crystal	symmetry	system	theory	remark	result
rhombohedral NbLiO3	#161	Mo_Li	DFT (r2SCAN)	-	Mo–O nearest-neighbour bond length for charge +2 2.06 Å; Δr(Mo) from the lattice site, q = +2 0.13 Å; Mo–O nearest-neighbour bond length for charge +1 2.09 Å; Δr(Mo) from the lattice site, q = +1 0.32 Å; Mo–O nearest-neighbour bond length for charge -1 2.12 Å; Δr(Mo) from the lattice site, q = -1 0.38 Å
tetragonal P42/nmc ZrO2 with Ba substituting 6.25% of the cation sites and charge-compensating vacancies on 3.12% of the O sites	-	ε_xx = ε_yy = +2% referred to the polar phase's (111) plane, this phase's own lowest-energy orientation, one SQS realization, Zr30Ba2O62	HSE06 on r2SCAN+rVV10 geometries	not checked against measurements; the tetragonal cell is distorted, and is tetragonal only on average	computed bandgap energy (counting any defect levels) 5.22 eV
α-quartz SiO2	-	Pt_i, q = +2	DFT (r2SCAN)	-	average net Bader charge of 2 oxygen atoms at a distance of 2.0 Å from the defect centre -1.45 e; Bader charge on a single O atom at 2.1 Å from the defect centre -1.45 e; Bader charge on a single O atom at 2.2 Å from the defect centre -1.49 e; average net Bader charge of 2 silicon atoms at a distance of 2.7 Å from the defect centre 3.22 e; average net Bader charge of 2 oxygen atoms at a distance of 2.8 Å from the defect centre -1.61 e; average net Bader charge of 2 silicon atoms at a distance of 3.0 Å from the defect centre 3.23 e
free pair of neutral magnesium and cadmium atoms	-	lowest-energy electronic solution found, interaction potential in units of the bare nucleus–nucleus Coulomb energy	scalar-relativistic r2SCAN	not checked against measurements	φ(r = 1.1 Å) 0.00878; φ(r = 1.2 Å) 0.00627; φ(r = 1.3 Å) 0.00456; φ(r = 1.4 Å) 0.00339; φ(r = 1.5 Å) 0.00256; φ(r = 1.6 Å) 0.00197
gas-phase dissociative ionization e⁻ + Te(SiMe3)Cl → TeCl + SiMe3⁺ + 2 e⁻	-	-	B2GP-PLYP-D3(BJ)//ωB97X-D3(BJ)	not checked against measurements	thermochemical reaction threshold ΔE(0 K) 9.05 eV
5-coordinated surface site of GaF3 (01-12)	-	ligand transfer F* + HCl → Cl* + HF, which hands Cl to a top Ga atom (originally bonded to 5 F), 2.01 nm² slab cell	r2SCAN+rVV10	this method missed its lab check on barriers; a higher saddle may lie on the way; no saddle was found; the ligand ends on another atom	forward activation energy, relative to the initial state (IS) 1.00 eV
dissociation of H from adsorbed BHOC(CF3)(CHC(CF3)(O)), leaving BOC(CF3)(CHC(CF3)(O))* with H* also adsorbed, at Ir(211)	-	-	optB88-vdW//rev-vdW-DF2	the same calculation in rev-vdW-DF2 missed its lab check	E_a from the adsorbed reactant 0.56 eV
gas-phase dissociative electron attachment e⁻ + SH(NEt2) → SH + NEt2⁻	-	-	B2GP-PLYP-D3(BJ)//ωB97X-D3(BJ)	not checked against measurements	thermochemical reaction threshold ΔE(0 K) 1.76 eV
clean (110) surface of RuAl	-	Si atom (bonded to 4 O, and to Ru of the surface) of intact adsorbed Si(OEt)4, adsorption density 1.00 nm⁻²	PBEsol ΔSCF on r2SCAN+rVV10 geometries	its lab check passed, but had no case like this; at best metastable, as a reacted form is lower	Si 2p3/2 BE (vs. E_F, one-point calibration to experiment) 101.21 eV
amorphous InGaZnO_x (In/Ga/Zn molar ratio 2/3/1)	-	O atom (bonded to 1 In, 2 Ga and 1 Zn; 3.45 Å from the defect) at interstitial H (charge -1; as H on metal; nearest metals Ga at 1.6 Å, In at 2.2 Å, Ga at 3.0 Å, Zn at 3.0 Å and Ga at 3.3 Å)	DFT (r2SCAN)	not checked against measurements; a learned potential made the glass; usually not the lowest form at this charge; includes a lasting rearrangement of the glass; without the cell's charged background, about 0.2 eV higher per unit of positive charge; with the core hole its sign may differ	initial-state ΔBE(O 1s) vs. the O mean in the defect-free film 0.04 eV; initial-state ΔBE(O 1s) vs. the same atom without the defect -0.02 eV
reaction RhO(chd)* → Rh(chd)* + O* on Rh(211)	-	chd: 1,3-cyclohexadiene	RPBE//rev-vdW-DF2	this method puts whole depositions too far uphill	ΔE_rxn (species adsorbed separately) -0.47 eV
N2F4(g) dissociating to NF2(g) + NF2(g)	-	parent molecule: tetrafluorohydrazine	B2GP-PLYP-D3(BJ)//ωB97X-D3(BJ)	not checked against measurements	bond strength (BDE, 0 K) 0.63 eV
aqueous conversion of [Sn(OH)(H2O)5]³⁺ (octahedral, singlet) to [Sn(OH)(H2O)6]³⁺ (pentagonal bipyramidal, singlet)	-	balanced with H2O(l)	ωB97M-V/SMD//B3LYP-D4 with no outer waters	not checked against measurements	ΔG°(25 °C) 6.0 kJ/mol
amorphous In-Zn-O with In:Zn = 1:3	-	In atom (bonded to 6 O; to 5 O without the defect; 2.48 Å from the defect) at interstitial H (charge +1; as a hydroxyl; nearest metals Zn at 2.3 Å, In at 2.5 Å, Zn at 2.7 Å, Zn at 2.7 Å and Zn at 2.8 Å)	LAK on r2SCAN geometries	such values missed their lab check, which had only other elements; a learned potential made the glass; includes a lasting rearrangement of the glass	¹¹⁵In nuclear quadrupole coupling constant (C_Q) -252 MHz
amorphous In-Ga-O with In:Ga = 3:1	-	O atom (bonded to 2 In and 1 Ga; 3.48 Å from the defect) at interstitial H (charge -1; as a hydroxyl; nearest metals Ga at 2.5 Å, Ga at 2.5 Å, In at 2.5 Å, In at 2.6 Å and In at 2.7 Å)	LAK on r2SCAN geometries	such values missed their lab check; a learned potential made the glass; metals trap two of the electrons, and in HSE06 such forms are almost never as stable as charge +1	¹⁷O QCC (C_Q) 4.30 MHz
the reaction CH3CH(CH3)NCCHNC(CH3)CH3* → CH3CH(CH3)NCCH* + CH3C(CH3)N* on Co/Si-terminated CoSi(100)	-	-	harmonic transition-state theory on optB88-vdW//rev-vdW-DF2	the same calculation in rev-vdW-DF2 missed its lab check on barriers; the barrier may be too low, as DFT didn't follow the whole path	log10(k_f/s⁻¹) at 200 °C -1.1; log10(k_f/s⁻¹) at 300 °C 1.4; log10(k_f/s⁻¹) at 400 °C 3.2; log10 of the reverse reaction rate per site in s⁻¹ at unit coverages and 300 °C -2.6; common logarithm of the reaction probability per molecule striking the surface from the gas at 300 °C 0.0
layered hexagonal (held flat) GaN with Mg on 2.08% of the cation sites and O on 2.08% of the anion sites	-	stress-free, one quasi-random Ga47MgN47O cell	HSE06 on r2SCAN+rVV10 geometries	this method missed its lab check	computed bandgap energy (counting any defect levels) 2.73 eV
bare TiN(100) slab	-	tetrakis(dimethylamido)hafnium adsorbed on a full inhibitor layer of butylphosphonic acid (bound by BuPO3H2 → PC4H10O3* + ½ H2; 5.6 per nm²), less one molecule per cell,, in-plane cell area 1.78 nm²	transition-state theory on optB88-vdW//r2SCAN+rVV10	not checked against measurements; with estimated vibrations	log10 of the molecular desorption rate constant in s⁻¹ at 150 °C 10.8; log10 of the molecular desorption rate constant in s⁻¹ at 250 °C 12.4
elementary step CHCHCHCO* + O* → CCHCHCO* + OH* on Ru(0001)	-	-	RPBE//rev-vdW-DF2	not checked against measurements	ΔE_rxn (species adsorbed separately) 0.33 eV
Ru(CO)4(PH3)(g) dissociating to Ru(CO)4(g) and PH3(g)	-	-	r2SCAN-D4//ωB97X-D3(BJ)	not checked against measurements	bond strength (BDE, 0 K) 1.25 eV
gas-phase dissociative electron attachment e⁻ + TeH(OEt) → TeH⁻ + OEt	-	-	CCSD(T)//ωB97X-D3(BJ)	not checked against measurements; a structure keeps a stray imaginary mode	thermochemical reaction threshold ΔE(0 K) 0.09 eV
third intermediate in the aqueous cleavage of the Si-N bond of Si(NH2)F2-N(SiH3)2 (a cluster model of silicon nitride) by acid hydrolysis with H3O⁺	-	3 further explicit waters, etchant at 1 mol/L, associative path; at this point: adduct	ωB97M-V/SMD//B3LYP-D4	-	Si(central)–N(leaving) Wiberg index 0.48; IAO charge on the central Si atom 1.93 e; intrinsic atomic orbital (IAO) charge of the departing nitrogen -1.09 e; Wiberg index of the Si–O bond just formed 0.82
Zr2Ni12P7	P-6	r2SCAN structure	DFT (r2SCAN)	-	Fermi velocity averaged over the Fermi surface 1.97 ×10⁵ m/s
free pair of neutral nitrogen and thallium atoms	-	lowest state found, head-on (180° c.m. scattering), c.m. energies	scalar-relativistic ωB97M-V	not checked against measurements	r_min at 300 eV 0.693 Å; r_min at 1000 eV 0.4831 Å; r_min at 3000 eV 0.3229 Å